ordered PbS0.5Se0.5 in R-3m, No. 166, neutral S vacancy defect (v_S), 28-atom cell, chemical potentials of the pure elements by LDA => E_f 2.3 eV